Simulation summary

crystal  system  theory  remark  vertical ionization energy [eV]  adiabatic ionization energy (AIE) [eV]  vertical EA [eV]  adiabatic electron affinity (EA_a) [eV]  VDE (anion) [eV]
gaseous GeH2(py)  name: dihydrido(pyridine)germanium  r2SCAN-D4//ωB97X-D3(BJ)  not checked against measurements  7.40  6.68  0.36  0.75  0.92